According to DFT-PBEsol, Mo1 O6 Sr2 W1 in P-1 (remark: doubtful: the cell and its end members may not have kept one structure) has a mixing energy relative to SrMoO$_3$ and SrWO$_3$ in the C2/m structure of -14.19 meV per atom.